Simulation summary

Q: What does DFT (r2SCAN) give for Pd2Sn4Sb (R-3m)?
A: The states at the Fermi level per eV per atom of its element (Pd 4d) is 0.24, the states at the Fermi level per eV per atom of its element (Sn 5s) is 0.13, the states at the Fermi level per eV per atom of its element (Sn 5p) is 0.39, the states at the Fermi level per eV per atom of its element (Sb 5s) is 0.077 and the states at the Fermi level per eV per atom of its element (Sb 5p) is 0.54.

Task: estimate the r2SCAN+rVV10 result for C14H9CuNO5 (P21).
Answer: gap slope with pressure 17.6 meV/GPa, theoretical gap slope with log volume -0.32 eV and hydrostatic bulk modulus 18.3 GPa